Crystal; Case; Theory; Remark; Isotropic In-115 hyperfine coupling of the atom with the most spin (charge state -1) [MHz]
O vacancy next to 2 substitutional N on 2 neighboring O sites, near the interface of amorphous SiO2 on amorphous InGaZnO4; within non-crystalline InGaZnO4, 1.2 Å from interface no. 2; HSE06; "one site in one model; this method missed its lab check"; 2792.0